When solid Sc(C13H28N3)(C5H5)2 (C13H28N3 has SMILES CC(C)N=C([N-]C(C)C)N(C(C)C)C(C)C) (molecular solid in P21/c, primitive cell of 4 formula units, assumed to pack like the corresponding yttrium compound) is calculated with rev-vdW-DF2, the mean Sc-N bond length is 2.204 Å, the mean Sc-C bond length is 2.518 Å, the shortest intermolecular C-H contact is 2.66 Å, the shortest intermolecular H-H contact is 2.16 Å and the shortest intermolecular C-C contact is 3.55 Å.